Computed values

TiN(111) with a full NH adlayer extending the nitrogen sublattice, surface N atom (bonded to 3 Ti, and to W of the adsorbate; 0.3 Å above the adsorbate-free surface's top heavy atom) beside the adsorbed product of the step N-H* + WF6 → N-WF5* + HF, at a coverage of 1.08/nm²
functional: PBEsol ΔSCF on r2SCAN+rVV10 geometries
remark: its lab check passed, but had no case like this; an idealized termination; the product may have lower forms
EB(N 1s) (EF = 0, calibrated to one experimental line): 396.93 eV
XPS chemical shift of N 1s from the substrate component: -0.50 eV